Computed values

* Si₂H₆(ads) → 2 SiH₃(ads) on TaSi₂(101̄2) (Si-terminated) with a preadsorbed Si coverage of 11.8 nm⁻², surface cell area 1.53 nm²: harmonic transition-state theory on r2SCAN+rVV10//rev-vdW-DF2 (remark: the same calculation in rev-vdW-DF2 missed its lab check on clean surfaces' barriers) lg(k_fwd/s⁻¹) at 200 °C 1.5, lg(k_fwd/s⁻¹) at 300 °C 3.3, lg(k_fwd/s⁻¹) at 400 °C 4.5, log10 k_b (s⁻¹ per site, unit coverages) at 300 °C -11.4, log₁₀ of the surface reaction probability per collision from the gas phase at 300 °C -8.4
* Al(CH₃)F₂* → AlF₂* + CH₃* on Al/Ru-terminated RuAl(110): optB88-vdW//rev-vdW-DF2 (remark: this method puts whole depositions too far uphill) energy of reaction with all species adsorbed separately -0.01 eV
* CNH₂(ads) → CNH(ads) + H(ads) on Al/Cu-terminated θ-CuAl₂(101): optB88-vdW//rev-vdW-DF2 (remark: not checked against measurements) energy of reaction with all species adsorbed separately -0.13 eV
* the reaction SiH2I2* → SiHI2* + H* on Si-terminated Mo3Si(110) precovered with 8.9 Cl per nm², 1.35 nm² cell: harmonic transition-state theory on RPBE//rev-vdW-DF2 (remark: the barrier may be too high, as the path starts above the reactants' lowest state; the surface itself rearranges; the layer rearranges into a higher form than its reference, and a lower one may exist) log₁₀ of the reaction probability per gas-surface collision at 300 °C, without blocking by the layer -40.8
* a-In-Zn-O (cation ratio In:Zn = 1:3), O atom (of a hydroxyl; neighbours Zn at 2.05 Å (which has 4 O), In at 2.23 Å (6 O), In at 2.27 Å (4 O); H at 0.974 Å; 0.97 Å from the defect) at interstitial H (charge -1; as a hydroxyl; nearest metals In at 2.6 Å, Zn at 2.7 Å, In at 2.7 Å, Zn at 2.9 Å and Zn at 2.9 Å): HSE06 ΔSCF on r2SCAN geometries (remark: a learned potential made the glass; it may ionize in a larger cell; metals trap two of the electrons, and in HSE06 such forms are almost never as stable as charge +1; includes a lasting rearrangement of the glass; without the cell's charged background, about 0.2 eV higher per unit of positive charge) O 1s BE shift vs. mean O BE of the defect-free film 1.48 eV
* β-gallium oxide, S atom occupying an O lattice site, charge +1, spin 1/2, on the O site with 3 Ga at a mean 1.91 Å, about C1 symmetry, nucleus: O with 3 Ga at 1.87 to 2.06 Å, 2.54 Å from the atom with the most spin: DD-PBE0 on HSE06 geometries (remark: this charge is never the stable one) a_iso(¹⁷O) -76.3 MHz, electron–nuclear dipolar coupling constant T for ¹⁷O (A∥ = A_iso + 2T) -42.6 MHz, electric quadrupole interaction constant eQV_zz/h of O-17 3.93 MHz, local spin population from Voronoi analysis 0.257 electrons
* diamond cubic Si [Fd-3m], Ga on Si's site next to Pt on Si's site, charge 0, spin 1/2, about Cs symmetry, nucleus: Ga with 3 Si at 2.39 to 2.41 Å and 1 Pt at 2.50 Å, part of the defect, 2.5 Å from the atom with the most spin: r2SCAN on HSE06 geometries local spin population from Voronoi analysis 0.015 electrons
* gas-phase dissociative electron attachment e⁻ + NbF5(SMe2) → NbF4(SMe2)⁻ (as loosely held pieces) + F: ωB97M-V//ωB97X-D3(BJ) (remark: not checked against measurements) thermochemical onset at 0 K 4.16 eV
* IrO2 [P42/mnm], P trapped at a vacancy of Ir, P next to 6 O: r2SCAN (remark: rough, from a coarse k-mesh) Ω_rel -9.8 Å^3
* the reaction Ti(N(CH3)2)2Cl2* → Ti(CH3NCH2)(N(CH3)2)Cl2* + H* on Al-terminated γ-TiAl(110) precovered with 7.3 Cl per nm², 1.37 nm² cell: optB88-vdW//rev-vdW-DF2 (remark: the same calculation in rev-vdW-DF2 missed its lab check on clean surfaces' barriers; the layer has a lower arrangement that the search missed; the barrier may be too high, as the path starts above the reactants' lowest state; the surface itself rearranges; counts from the reactant's rearranged layer; the top may be too high, as its layer is in a higher form than the reactant's; the search may have missed a lower arrangement of the layer; may include a further rebuilding of the surface; the layer is metastable; the barrier may be too low, as DFT didn't follow the whole path; any barrier to entering the layer is left out) apparent activation barrier, referenced to the gas-phase reactant 0.01 eV
* platinum [Fm3̄m, No. 225], P at a vacancy trap site, exposed to PH₃ and H₂ at 1 bar each, equilibrium vacancy population, compound formation suppressed: r2SCAN+rVV10 on rescaled r2SCAN geometries (remark: not checked against measurements; run without spin, though r2SCAN would give the crystal moments; beyond the dilute limit, so only a formal value) base-10 logarithm of the solid solubility of phosphorus at 100 °C in atoms per matrix atom 4.5, base-10 logarithm of the solid solubility of phosphorus at 400 °C in atoms per matrix atom 3.5, base-10 logarithm of the solid solubility of phosphorus at 800 °C in atoms per matrix atom 3.1
* [Bi(C₅H₇O₂)(OH)(H₂O)₂]⁺ in aqueous solution, roughly square pyramidal, singlet, ligand bound by 2 carbonyl O; ligand, in any protonation state: acetylacetonate: ωB97M-V/SMD//B3LYP-D4 with no outer waters IAO-derived charge on the bismuth atom 1.78 e, intrinsic atomic orbital charge on the acetylacetonate ligand -0.46 e, IAO partial charge of the OH ligand -0.55 e, average intrinsic atomic orbital (IAO) charge per coordinated water molecule 0.12 e, highest IAO charge on any H atom 0.430 e
* gas-phase silylation Ir(acac)3 + SiH4 → Ir(SiH3)(acac)2 + Hacac, Hacac: acetylacetone (enol), acac: acetylacetonate: ωB97X-D3(BJ) activation entropy at 298 K and 1 bar relative to the separated reactants on the singlet surface -132.3 J/(mol K), change in zero-point energy on going from the free reactants to the singlet transition state -1.5 kJ/mol
* reaction SiH3CH3* → CH3* + SiH3* on Si-terminated PtSi(011) (axes b < a < c) precovered with 3.8 CH2CHCH2 per nm², surface cell area 1.58 nm²: harmonic transition-state theory on rev-vdW-DF2 (remark: this method missed its lab check on clean surfaces' barriers; the barrier may be too high, as the path starts above the reactants' lowest state) lg(k_fwd/s⁻¹) at 200 °C -12.6, lg(k_fwd/s⁻¹) at 300 °C -8.5, lg(k_fwd/s⁻¹) at 400 °C -5.6, log10 k_b (s⁻¹ per site, unit coverages) at 300 °C -11.6, log₁₀ of the reaction probability per gas-surface collision at 300 °C, without blocking by the layer -20.7
* rhombohedral lanthanum aluminate, N–Ca complex (N(O)–Ca(La)), charge +2, atom: Ca with 1 N at 2.29 Å, 9 O at 2.34 to 2.87 Å and 1 Al at 2.88 Å, part of the defect: r2SCAN ground-state Bader charge of Ca 1.58 e
* ideal, defect-free WC-type TaN lattice, mode I loading normal to (0001) at 0 K, fixed cross-section, no shear, slip suppressed by the minimum cell size, tension positive: r2SCAN normal stress under 0% tensile strain -0.1 GPa, normal stress under 3% tensile strain 23.4 GPa, normal stress under 6% tensile strain 43.1 GPa, normal stress under 9% tensile strain 59.6 GPa, normal stress under 12% tensile strain 73.5 GPa, normal stress under 15% tensile strain 85.0 GPa
* a-In-Ga-O (cation ratio In:Ga = 3:1), In atom (bonded to 4 O at 2.05 to 2.15 Å), defect-free, melt-quenched sample 8: HSE06 on r2SCAN geometries (remark: such values missed their lab check, which had only other elements; a learned potential made the glass) C_Q(¹¹⁵In) 232 MHz
* Ru(101̄0) surface carrying 6.5 adsorbed fluorine atoms per nm², with no termination before adsorption, 0.92 nm² surface cell: rev-vdW-DF2//r2SCAN+rVV10 (remark: its electronic state is in doubt; r2SCAN+rVV10 missed its lab check on level shifts; r2SCAN+rVV10's magnetism here may be an artefact) electron work function 6.50 eV, ΔWF vs. unmodified surface 1.49 eV
* zinc-blende GaAs [F-43m], Te on As's site next to a vacancy of As, net spin 1 μB at charge +1 and 0 μB at charge 0: DD-r2SCAN (remark: one charge is never the lowest (negative U); one vibration describes it poorly; from an extrapolated curve; such barriers missed their lab check, and real ones can be far lower) classical activation energy for hole capture at charge 0, from the CC diagram 0.00 eV, Marcus barrier for hole capture in charge state 0 0.00 eV
* Ti(CH₃)Cl₃ adsorbed on the Si-terminated C54-TiSi₂(111) surface precovered with 8.8 Si atoms/nm², surface cell area 1.36 nm²: rev-vdW-DF2 minimum bond length from adsorbed-species titanium to surface silicon 2.74 Å, intra-adsorbate Ti–C bond length 2.06 Å, longest C-H bond length in the adsorbate 1.11 Å, longest Ti-Cl bond length in the adsorbate 2.30 Å
* low-density amorphous InGaZnO₄ (5.24 g/cm³), O atom (neighbours In at 2.11 Å (which has 4 O), In at 2.14 Å (4 O), In at 2.20 Å (5 O), In at 2.32 Å (6 O); 3.58 Å from the defect) at an O vacancy with one H 4.1 Å away (charge 0; as H on metal; the missing O was bonded to 2 In and 1 Zn; the metals nearest to the vacant site are In at 1.8 Å, In at 1.9 Å, Zn at 2.2 Å, Zn at 2.5 Å and In at 3.5 Å): HSE06 on r2SCAN geometries (remark: not checked against measurements; a learned potential made the glass; this form is never the stable one in HSE06) ¹⁷O isotropic hfcc -40.3 MHz, smallest-magnitude principal value of the ¹⁷O hyperfine tensor -31.8 MHz, intermediate-magnitude principal component of the oxygen-17 hyperfine interaction -31.9 MHz, ¹⁷O HFC tensor principal value of greatest magnitude -57.3 MHz
* In_2 cluster on α-cristobalite SiO₂(101) (2.4 OSiMe3/nm², 2.4 OH/nm²), no reaction with the surface: rev-vdW-DF2 (remark: the same calculation in r2SCAN+rVV10 missed its lab check; may include a change of the surface itself; an atom lies within the surface; the flat form isn't level) total energy difference, heaped or upright configuration minus flat-lying configuration 0.02 eV
* β-Si₃N₄(0001) with NH₂ and NH coverages of 6.0 and 6.0 nm⁻², etch step (*N)2(*NH)Ti(NH2) + HCl(g) → (*N)2(*NH)TiCl + NH3(g) (HCl replacing NH2; Ti in place of the reacting Si atom), 1.50 nm² surface cell: RPBE//r2SCAN+rVV10 (remark: not checked against measurements) reaction energy from separated reactants to separated products -1.33 eV, final-state energy relative to the separated reactants (products still adsorbed) -0.95 eV, desorption energy E_des of the volatile product -0.39 eV
* Al7BN8 [Cm], interstitial Fe, an ordered alloy: HSE06 (remark: a lower state may be missing; less sure for a partly filled d or f shell; a charge may not be stable; the carriers may be the host's own; the host's gap may be too narrow; this method missed its lab check) (3−/2−) CTL above the VBM 4.93 eV, (3−/2−) CTL below the CBM 0.11 eV